Calculated properties

Within r²SCAN+rVV10, F4 Ge1 In2 in I4/mmm is found to have a harmonic average of the effective mass of holes over crystal directions of 1.802 mₑ and a median optical excitation energy of 3.019 eV.

Within DFT-r2SCAN, Ir3 P2 in P-4m2 is found to have an E_form of -0.36 eV atom⁻¹.